Task: estimate the r2SCAN+rVV10 result for the reaction Te-O + NH3 → Te-NH2 + H-O of one molecule with one Te-O bond in TeO₂ in the amorphous state (at one 1.99 Å bond picked as typical, with the attacked Te bonded to 4 O, and the leaving O to 2 Te at an angle of 126° to the bond, in the product) (remark: a learned potential made the glass; other bonds change too).
Answer: atoms-in-molecules (AIM) charge on the Te undergoing attack 2.22 e, Bader charge on the leaving O atom -1.25 e, AIM charge on the nitrogen atom from the reactant molecule -1.30 e and atoms-in-molecules (AIM) net charge of the transferred hydrogen 0.65 e